cubic BaZrO₃ in Pm3̄m, substitutional Sc impurity at the Zr site, 1/8 substitution; optB88-vdW (remark: doubtful); net spin moment of the cell: 0.011 μB; largest spin moment on one atom: 0.001 μB